Calculations on Hg7Sb2OF14 in P1 with r2SCAN yield a ρ of 6.78 g/cc, a decomposition energy ΔEd (compound minus competing phases) of 13 meV atom⁻¹ and an E_coh per atom of 2.76 eV/atom. With PBEsol, of the electrons alone, at long wavelengths, we obtain for Ba5O4(O2) in Cm a RI of 2.062 and a linear birefringence of 0.055. With a learned potential, on a structure that the potential relaxed and DFT didn't, we obtain for LiTiNbN3 in Imm2 a volume after relaxation with a machine-learning interatomic potential instead of DFT of 9.54 Å³ per atom, a ΔEf with both energy and relaxation from an ML potential instead of DFT of -1.301 eV/atom and an energy relative to competing phases from a machine-learning potential, on a geometry optimized with the potential but not with DFT of 6 meV atom⁻¹. Calculations on P2Se2S in C2 with r2SCAN+rVV10 yield a static dielectric constant κ of 8.3. Calculations on Rb2W3O9(TeO3) in P31c with r2SCAN yield a heat of formation of -2.17 eV/atom. With HSE06, we obtain for AgZnNb3O9 in Cc a theoretical Eg of 2.80 eV. Calculations on Ag3Ir(CN)6 in Cm with DD-r2SCANH with spin-orbit coupling yield a theoretical Eg of 6.91 eV. With r2SCAN, we obtain for AlCr3N4 in Pm-3m a cell volume per atom of 8.8 Å³ per atom.